NaAgZnSnS<sub>4</sub> (space group I-4)
functional: LDA
energy of mixing ΔE<sub>mix</sub> (reference states: Ag<sub>2</sub>ZnSnS<sub>4</sub> and Na<sub>2</sub>ZnSnS<sub>4</sub>, both in space group I-42m): 0.918 meV per atom
VRH shear modulus G: 14.97 GPa
aggregate Young's modulus Y (VRH): 41.24 GPa
highest Γ-point phonon frequency of the simulation cell: 345.2 cm⁻¹
ν<sub>H</sub>: 0.377
polycrystalline longitudinal elastic wave velocity v<sub>l</sub>: 4.338 km s⁻¹